compound, space group, system, functional, remark, result
KScCdF6, P312, -, GGA-PBEsol, -, VRH shear modulus G 12.21 GPa; VRH Young's modulus 32.06 GPa; stiffness matrix element C11 67.19 GPa; stiffness matrix element C12 39.49 GPa; stiffness matrix element C13 17.86 GPa
Al5P3O3, #25, -, HSE06 hybrid DFT, -, theoretical energy band gap 1.46 eV
ZrAl3-type Pd3In, I4/mmm, -2% biaxial strain in the (100) plane, GGA-PBEsol, -, lowest ω_opt(Γ) (< 0 if imaginary) 102.8 cm⁻¹
LaYTl2S4, P2/m, "+2.4% biaxial strain in the (001) plane, other dimensions held", MACE-MPA-0 (machine-learned potential), -, energy difference ΔE with respect to the unstrained lattice 9.622 meV atom⁻¹; ⟨σ_∥⟩ (tension positive) 2.192 GPa
SrSeS, Cmcm, -, r²SCAN+D3(BJ), doubtful: two programs disagree under rev-vdW-DF2, electron effective mass 0.56 m_e
V2MnOs2, #107, -, r2SCAN meta-GGA, -, volume 13.0 Å³/atom
Ta2Si, P-3m1, -3% biaxial strain in the (10-10) plane, GGA-PBEsol, -, density of states within about 0.2 eV of the Fermi energy 0.415 states/eV per atom; average Fermi velocity 5.349 10⁵ m/s; energy difference ΔE with respect to the unstrained lattice 14.46 meV atom⁻¹; ⟨σ_∥⟩ (tension positive) -5.014 GPa
Hf2N2S, Immm, -, HSE06 hybrid DFT, -, theoretical energy band gap 3.18 eV
YHfInGa, #216, -, r²SCAN+D3(BJ), -, volume 21.8 Å³/atom
Nb5In, #123, +3.6% biaxial (001) strain at constant perpendicular cell length, DFT-LDA, -, density of states within about 0.2 eV of the Fermi energy 0.845 states/eV per atom
Ca2ScBiO6, #148, -, GGA-PBEsol, -, enthalpy of formation -2.50 eV atom⁻¹
Fe2Ni3Au, #123, -, PBEsol+SOC, -, density of states within about 0.2 eV of the Fermi energy 0.841 states/eV per atom; maximum site-projected spin moment 2.630 μB; largest single-atom μ_orb (magnitude) 0.057 μB
TiAg2, #63, -, PBEsol+SOC, not the ground state, net spin moment 0.19 μB/atom
Co2PtNi, I4/mmm, -2% biaxial strain in the (100) plane, AM05+SOC, -, net spin moment 1.14 μB/atom
HfZrSnSe5Te, #8, -, rVV10, -, density of states within about 0.4 eV of the Fermi energy 0.295 states/eV per atom; VRH shear modulus G 12.97 GPa; VRH Young's modulus 33.96 GPa; highest phonon frequency at q = 0 for the cell used in the calculation 220.8 cm⁻¹; alloy formation enthalpy from the Cm parent compounds Hf2SnSe5Te and Zr2SnSe5Te -0.659 meV atom⁻¹; VRH Poisson's ratio 0.309
SnSi3Ge4, #160, -, HSE12s+SOC, -, theoretical energy band gap 0.28 eV
Si3GeSn2, #119, under biaxial strain of +2% in the (001) plane, HSE06 hybrid DFT, -, theoretical minimum direct band gap 0.580 eV
LuPd2Au, C2/m, -, GGA-PBEsol, -, volume 16.8 Å³/atom
HfTaB4, #191, constrained to the HfZrB4 lattice, r2SCAN meta-GGA, -, 300 K lattice-scattering resistivity in the basal plane 9.358 μΩ cm; ρ_ph(300 K) along c 10.84 μΩ cm; electron-phonon interaction constant lambda 0.506; electron mean free path at room temperature 10.13 nm
K2InBr5, C2, -, CAM-B3LYP+SOC, -, lowest ω_opt(Γ) (< 0 if imaginary) 30.69 cm⁻¹
Zn4HgS5, #160, -, GGA-PBEsol, doubtful, static k value 11.1
LaOH, #166, -, MS0, -, volume 15.6 Å³/atom
W2NiAl3, #166, -, r²SCAN+rVV10, -, volume 13.5 Å³/atom
RbCsMgBrCl3, #107, under biaxial strain of +3% in the (001) plane, HSE06 hybrid DFT, without LO-TO splitting, highest Γ-point phonon frequency 287 cm⁻¹
TiRh2Ga, #139, -, vdW-DF-C09, -, density of states within about 0.2 eV of the Fermi energy 0.307 states/eV per atom; average Fermi velocity 5.763 10⁵ m/s
TlMgGaI2Br4, C2, -, r2SCAN meta-GGA, -, directionally averaged hole effective mass (harmonic mean) 0.824 m_e
K4AuBr2Cl, #10, constrained to the Rb4AuBr2Cl lattice, DFT-LDA, -, theoretical energy band gap 3.22 eV
Ca2PdCuP2, #187, -, HISS, -, density of states within about 0.2 eV of the Fermi energy 0.155 states/eV per atom
Li2CdGeSe2Te2, #42, -, GGA-PBEsol, -, theoretical energy band gap 0.52 eV
GaBP2, #160, -, mBJ, -, theoretical minimum direct band gap 1.946 eV
Sr2Ru4Si3Ge, #38, at 5 GPa, r2SCAN meta-GGA, -, lowest ω_opt(Γ) (< 0 if imaginary) 125.8 cm⁻¹
Ca2HfNbN4, #10, -, r2SCAN meta-GGA, -, volume 12.5 Å³/atom